| Formula | Symmetry | Method | Volume [Å³/atom] |
|---|---|---|---|
| ordered Ge0.375Si0.625 | R3m, rhombohedral | hybrid DFT (HSE06) | 21 |
| ordered MoS1.75Te0.25 | R3m, rhombohedral | DFT-LDA | 18 |
| Sc4Sr2BaO9 | R-3m, rhombohedral | hybrid DFT (HSE06) | 14 |
| AgRbS | P-6m2, hexagonal | MS0 | 28 |